Simulation summary

MACE-MPA-0 (machine-learned potential) run on FeB-type HfSi in Pnma, +1% biaxial strain in the (100) plane finished: lowest optical phonon at the zone centre (negative if imaginary) = 85.99 cm⁻¹
optPBE-vdW run on Ti2Ta2Mo in P-1 finished: volume = 17 Å³/atom
DFT-HSE06 run on Hg4CdSe2Te3 in Imm2, +0.5% biaxial strain in the (010) plane finished: volume = 33 Å³/atom
DFT-PBEsol run on Ba2AsTaO6 in Fm-3m (remark: without LO-TO splitting) finished: highest zone-center phonon frequency = 774 cm-1
rMS-RPBEl run on GaAl4PAs4 in Imm2 finished: formation energy = -0.5 eV/atom
DFT-r2SCAN run on Sb2O2Se in I4/mmm finished: lowest optical phonon at the zone centre (negative if imaginary) = -109.8 cm⁻¹
HSE06+D3(BJ) run on SnBiSe3 in R-3 finished: volume = 28 Å³/atom
PET-OMAD-S (machine-learned potential) run on NbIr in P4/mmm, -0.8% isotropic strain within the (110) plane finished: energy relative to the unstrained cell = 1.559 meV/atom, mean in-plane stress, positive in tension = -2.276 GPa